Computed values

Cu7Al3 in C2/m, (100) surface, 6.4 Å film
functional: hybrid DFT (HSE06)
remark: doubtful: it includes the strain energy of another functional's geometry
surface energy: 1.65 J/m2

La2AgCu in #31, (100) face, 4.7 Å thick film
functional: BLYP
remark: doubtful: it includes the strain energy of another functional's geometry
surface energy: 0.78 J/m2

Sn5HgSe6 in #12, (010) face, 18.8 Å thick film
functional: PET-OMat-S (machine-learned potential)
surface energy: 0.26 J/m2

NiPS in #14, (010) face, 10.9 Å thick film
functional: SOGGA
remark: doubtful: it includes the strain energy of another functional's geometry
surface energy: 0.74 J/m2

MgSc3Ru2 in #123, (110) face, 9.1 Å thick film
functional: HISS
remark: doubtful: it includes the strain energy of another functional's geometry
surface energy: 1.84 J/m2

PdAl3 in #62, (100) face, 10.1 Å thick film
functional: BEEF-vdW
remark: doubtful: it includes the strain energy of another functional's geometry
surface energy: 1.36 J/m2

Ti3Cu2Ga in P4/mmm, (110) surface, 3.9 Å film
functional: hybrid DFT (HSE06)
remark: doubtful: it includes the strain energy of another functional's geometry
surface energy: 1.75 J/m2

Pt2Ni3 in I4/mmm, (110) surface, 3.8 Å film
functional: MEAM (force field)
surface energy: 1.91 J/m2

Y3PtAl3Si2 in #189, (10-10) face, 11.8 Å thick film
functional: PET-OMAD-S (machine-learned potential)
surface energy: 1.28 J/m2

CaLaNiCu in Amm2, (010) surface, 7.9 Å film
functional: HSEsol
remark: doubtful: it includes the strain energy of another functional's geometry
surface energy: 0.96 J/m2

Cs3ClBr2 in #164, (10-10) face, 8.7 Å thick film
functional: DFT (PBEsol)
surface energy: 0.25 J/m2

Hf2Zr2N3 in #12, (110) face, 9.2 Å thick film
functional: DFT (r2SCAN)
surface energy: 2.43 J/m2

In2AlAs2Sb in #119, (100) face, 10.8 Å thick film
functional: DFT (r2SCAN)
surface energy: 0.56 J/m2

MgCd2ZnS4 in #160, (11-20) face, 6.0 Å thick film
functional: DFT (PBEsol)
surface energy: 0.50 J/m2

SrZn in #62, (001) face, 15.5 Å thick film
functional: DFT (r2SCAN)
surface energy: 0.55 J/m2

Ba2CN2I2 in #12, (010) face, 11.9 Å thick film
functional: PET-OMAD-S (machine-learned potential)
surface energy: 0.25 J/m2

Si4C3Ge in #26, (010) face, 11.3 Å thick film
functional: r2SCAN+SOC
remark: doubtful: it includes the strain energy of another functional's geometry
surface energy: 1.57 J/m2

NiGeO3 in #148, (0001) face, 9.1 Å thick film
functional: DFT (PBEsol)
surface energy: 0.83 J/m2

Sc2FeAl4Ge2 in #139, (100) face, 4.0 Å thick film
functional: PET-OMat-S (machine-learned potential)
surface energy: 1.40 J/m2

Mg3Au2Zn in #123, (110) face, 11.7 Å thick film
functional: DFT (LDA)
remark: doubtful: it includes the strain energy of another functional's geometry
surface energy: 1.21 J/m2

Nb4Ru5Zn in #123, (110) face, 8.9 Å thick film
functional: MACE-MPA-0 (machine-learned potential)
surface energy: 1.82 J/m2

MgVN2 in #166, (10-10) face, 6.7 Å thick film
functional: hybrid DFT (HSE06)
remark: doubtful: it includes the strain energy of another functional's geometry
surface energy: 2.38 J/m2

Cd2ZnSeTe2 in Cmc21, (010) surface, 7.6 Å film
functional: PET-MAD-S 1.6+D3(BJ) (machine-learned potential)
surface energy: 0.39 J/m2

Ba4CaZn in #123, (110) face, 8.7 Å thick film
functional: DFT (PBEsol)
surface energy: 0.39 J/m2

Pd3Te2 in Cmcm, (110) surface, 14.8 Å film
functional: hybrid DFT (HSE06)
remark: doubtful: it includes the strain energy of another functional's geometry
surface energy: 0.63 J/m2

Ta2Nb2Ru in #139, (110) face, 9.0 Å thick film
functional: DFT (PBEsol)
surface energy: 2.68 J/m2

Hg2SSe in #122, (110) face, 8.5 Å thick film
functional: r2SCAN+rVV10
surface energy: 0.31 J/m2

Zr2W2C3 in #166, (11-20) face, 4.7 Å thick film
functional: DFT (r2SCAN)
surface energy: 3.17 J/m2

Cd4SnS5 in #139, (100) face, 7.7 Å thick film
functional: SOGGA
remark: doubtful: it includes the strain energy of another functional's geometry
surface energy: 0.54 J/m2

SrPdSb in #187, (11-20) face, 6.8 Å thick film
functional: DFT (r2SCAN)
surface energy: 0.97 J/m2

Mg2CdZnO4 in #121, (100) face, 4.7 Å thick film
functional: MACE-MPA-0 (machine-learned potential)
surface energy: 2.01 J/m2

Y5SiSe4 in #87, (100) face, 18.1 Å thick film
functional: MS1
remark: doubtful: it includes the strain energy of another functional's geometry
surface energy: 0.89 J/m2